TiAu4Al in Cmmm
functional: r²SCAN
bulk modulus: 164 GPa

Pt<sub>6</sub>ZnZr in P4/mmm
functional: r²SCAN
quadrupole coupling size (Zn): 1.30 MHz
highest NQR line (Zn): 0.390 MHz